ordered W₀.₅Mo₀.₅Se₁.₅Te₀.₅ [P6̄m2, #187]; DD-RSH-CAM; theoretical largest spacing between adjacent energy levels near the Fermi level: 0.902 eV; theoretical electronic gap between occupied and empty levels: 0.902 eV